DFT results

Q: What does GGA-PBE give for RuNiGe₂ in P2₁, no. 4?
A: The lattice parameter a is 4.756 angstrom, the b lattice parameter is 4.832 angstrom, the lattice parameter c is 4.812 angstrom, the ρ_calc is 9.162 g/cm3, the mean NN distance is 2.448 angstrom and the angle between the a and c axes of the conventional cell is 90.13 degrees.

Task: estimate the DFT-LDA result for Fe₃Co₃Si₂ in R3m, no. 160 (-1% biaxial strain in the (0001) plane).
Answer: lattice parameter a 3.841 angstrom, lattice parameter c 19.15 angstrom, ρ_calc 8.155 g/cm3, mean NN distance 2.347 angstrom, shortest Co–neighbor distance in the first coordination shell 2.341 angstrom and largest Co–ligand distance in the first coordination shell 2.416 angstrom